Computed values

Calculations on the F-Ge pair (FO–GeAl) in α-alumina (charge -1, spin 1/2, about C1 symmetry, nucleus: F with 3 Al at 1.80 to 2.02 Å, part of the defect, 2.24 Å from the atom with the most spin) with HSE06 hybrid DFT (remark: this charge is never the stable one; in a test radical the isotropic part was over 25% off the all-electron value) yield a principal value of A(¹⁹F) with the smallest magnitude of -50.9 MHz, a middle-magnitude ¹⁹F HFC tensor principal component of -112 MHz, a ¹⁹F hyperfine A-tensor eigenvalue with the largest absolute value of -133 MHz and a core-electron contribution A1c to the ¹⁹F Fermi contact term of -8.00 MHz. Calculations on the B-F pair (BSi–FO) in hafnium silicate (I4_1/amd, No. 141) (charge -1, spin 1/2, about Cs symmetry, nucleus: F with 2 Hf at 2.06 to 2.18 Å, part of the defect, 2.64 Å from the atom with the most spin) with HSE06 hybrid DFT (remark: this charge is never the stable one; in a test radical the isotropic part was over 25% off the all-electron value) yield a principal value of A(¹⁹F) with the smallest magnitude of 0.85 MHz, a middle-magnitude ¹⁹F HFC tensor principal component of -3.75 MHz, a ¹⁹F hyperfine A-tensor eigenvalue with the largest absolute value of -3.94 MHz and a core-electron contribution A1c to the ¹⁹F Fermi contact term of 0.17 MHz. Calculations on the Al-F pair (AlHf–FO) in ferroelectric orthorhombic hafnium oxide (charge +1, spin 1/2, on the O site with 3 Hf at a mean 2.10 Å, about C1 symmetry, nucleus: F with 2 Hf at 2.10 to 2.24 Å and 1 Al at 2.32 Å, part of the defect, 2.92 Å from the atom with the most spin) with HSE06 hybrid DFT (remark: a lower, rearranged state exists; the electron may be partly the host's own; in a test radical the isotropic part was over 25% off the all-electron value) yield a principal value of A(¹⁹F) with the smallest magnitude of -5.06 MHz, a middle-magnitude ¹⁹F HFC tensor principal component of -9.78 MHz, a ¹⁹F hyperfine A-tensor eigenvalue with the largest absolute value of -10.7 MHz and a core-electron contribution A1c to the ¹⁹F Fermi contact term of 0.49 MHz. With HSE06 hybrid DFT, we obtain for F on O's site next to N on O's site in Si2N2O (Cmc21) (charge +1, spin 1/2, about Cs symmetry, nucleus: F with 2 Si at 1.78 to 1.79 Å, part of the defect, 3.04 Å from the atom with the most spin) (remark: in a test radical the isotropic part was over 25% off the all-electron value) a principal value of A(¹⁹F) with the smallest magnitude of -4.81 MHz, a middle-magnitude ¹⁹F HFC tensor principal component of -9.01 MHz, a ¹⁹F hyperfine A-tensor eigenvalue with the largest absolute value of -10.1 MHz and a core-electron contribution A1c to the ¹⁹F Fermi contact term of 0.65 MHz.